First-principles data

Ge dangling bond (backed by two Ge and one O) with P in place of the Ge near the interface of Al2O3 on Ge(001), 0.8 Å into the Ge from interface 1, the upper (001) face of Ge against Al2O3
functional: HISS
remark: one site in one model; shallow levels aren't counted
stable charge across the gap of Ge: 0.00 e

Si dangling bond (backed by two O and one Ge) with added H near the interface of SiO2 on Ge(001), 1.1 Å into the amorphous SiO2 from interface 2
functional: HSE06
remark: one site in one model; shallow levels aren't counted; a lower structure may be missing
stable charge across the gap of Ge: 0.00 e

an O vacancy near the interface of GeO2 on Ge(001), 3.5 Å into the amorphous GeO2 from interface 2, at a site bonded to 2 Ge
functional: HSE06
remark: one site in one model; shallow levels aren't counted
stable charge across the gap of Ge: 0.00 e

an O vacancy near the interface of HfO2 on Ge(001), 5.8 Å into the amorphous HfO2 from interface 2, the lower (001) face of Ge against HfO2, at a site bonded to 4 Hf
functional: TASK
remark: one site in one model; shallow levels aren't counted; includes a wider rearrangement of the stack; a lower structure may be missing
stable charge across the gap of Ge: 2 e